Computed values

half-Heusler SnNiTi by r²SCAN+D3 -> calculated min. direct gap 1.40 eV